Calculated properties

MgFeAlO4 (Imma) by r2SCAN (remark: doubtful: two programs disagree under PBEsol) => calculated widest band gap in the vicinity of the Fermi level 2.246 eV, calculated energy gap between occupied and unoccupied states 2.246 eV
Ba2La2CoTe2O12 (R-3) by MACE-MPA-0 (machine-learned potential) => average volume per atom 14.2 Å³ per atom
Pt3Pd2, (110) surface slab, about 8 Å thick ({100} on the underlying cubic axes), with Au for the outermost Pd by HISS => work function φ 5.63 eV
TaNb7N5 (Amm2), V_N^{0} defect (next to 6 Nb), 26-atom cell, from the pure elements by HSE06 (remark: doubtful: it includes the strain energy of another functional's geometry) => formation energy 2.50 eV
Sr2OPo (P4/nmm) by HSE06 => calculated widest band gap in the vicinity of the Fermi level 2.638 eV, calculated energy gap between occupied and unoccupied states 2.638 eV
SrCaNCl(11-20) surface (R3m), 3.7 Å film by HISS => calculated bandgap 1.94 eV
Ca3N2 (calcium nitride) (P-3m1), (11-20) surface plane, 5.8 Å film by HSEsol => calculated bandgap 1.28 eV; vs measured: bulk Ca3N2 (α, anti-bixbyite, Ia-3): band gap 1.55 eV
CaCdPH (P6_3mc), V_Cd^{0} defect, 32-atom cell by LDA (remark: doubtful: the moment doesn't fit the electron count, so bands are partly filled on this k-mesh) => calculated widest band gap in the vicinity of the Fermi level 1.014 eV, calculated energy gap between occupied and unoccupied states 0.000 eV
Ta3Mo8 (C2/m), W_Ta defect (site 2 of 2), 1 in 9 by r2SCAN => substitutional energy 0.45 eV
CsY2F7 (Cmmm), V_F^{0} defect (site 1 of 3), 40-atom cell, from the pure elements by HSE06 => formation energy 6.74 eV
LaRuPdSi2 (I-4m2), Ba_La defect, 1 in 9 by HSE06 => electronic DOS in a window of about ±0.4 eV centered on the Fermi energy 0.339 states/eV per atom
Ti3Pd4 (R-3) by HSE06 => electronic DOS in a window of about ±0.4 eV centered on the Fermi energy 0.580 states/eV per atom
SrAc2S2H4 (I4/mmm) by PBEsol => formation energy from the elements -1.27 eV atom⁻¹
FePt3 (P6_3/mmc) by r2SCAN (remark: doubtful) => spin polarization near the Fermi level -19.64 %
Tl4InBr5(100) surface (I4/m), 5.2 Å film by HSE06 => calculated minimum direct band gap 3.281 eV
K2CdGeSe4(100) surface (I-42m), 4.0 Å film by r2SCAN => surface energy γ 0.26 J m-2
Hg3SSe2(010) surface (Cc), 6.4 Å film by HSEsol => ionization potential 5.84 eV
CaCo3B2 (P6/mmm), V_B^{0} defect, 36-atom cell, from the pure elements by r2SCAN => formation energy 2.23 eV
Ti3GaCN (P-3m1), Sn substituting for Ga, 1 in 8 by HISS => electronic DOS in a window of about ±0.4 eV centered on the Fermi energy 0.299 states/eV per atom
CuAl2Se3I(010) surface (Cm), 5.8 Å film by r2SCAN => surface energy γ 0.54 J m-2
MoIr2Al8 (Immm), Al_Ir^{0} defect, 44-atom cell by mTASK => electronic DOS in a window of about ±0.4 eV centered on the Fermi energy 0.269 states/eV per atom
MgBeSn2As4 (I-4), (100) surface, 5.8 Å film by r2SCAN => EA 4.20 eV
Y6Se2S3 (P-1), Se_Y^{0} defect (next to 3 S and 3 Se), 33-atom cell by r2SCAN => average displacement of first-nearest-neighbor atoms away from the defect site 0.236 Å, displacement d_max of the most displaced host atom 0.529 Å
ZrCoZnIn (F-43m), V_In^{0} defect, 32-atom cell by HSE06 => electronic DOS in a window of about ±0.4 eV centered on the Fermi energy 0.611 states/eV per atom
Sc2MoSi2 (P4/mbm), (100) surface, 10.0 Å film by r2SCAN => average distance from each atom to its closest neighbor 2.557 Å, slab thickness d between the centres of the outermost atoms 8.777 Å, minimum distance between any two atoms 2.411 Å
LaCoNiP2(100) surface (I-4m2), 7.6 Å film by r²SCAN+rVV10 => net magnetization 0.14 μ_B/atom
H2VSeO5 (P-1) by DSH => calculated energy gap between occupied and unoccupied states 5.206 eV, maximum local spin moment 0.893 μB
stannite Cu2CdGeSe4 (I-42m), Pd substituting for Ge, 1 in 5 by PET-OMat-S (machine-learned potential) => substitutional energy 1.13 eV
MgZr2Mo(110) surface (P4/mmm), 7.2 Å film by HSE06 => calculated bandgap 0.00 eV
Ti2Fe3Pt4(001) surface (C2/m), 23.0 Å film by r2SCAN (remark: doubtful) => surface energy γ 2.27 J m-2
orthorhombic TlO4Cl (Pnma), (001) surface, 11.2 Å film by LDA => EA 3.05 eV
FrCdI3 (C2/m), (001) surface, 18.2 Å film by HSE06 => average distance from each atom to its closest neighbor 3.027 Å, slab thickness d between the centres of the outermost atoms 15.51 Å, minimum distance between any two atoms 2.741 Å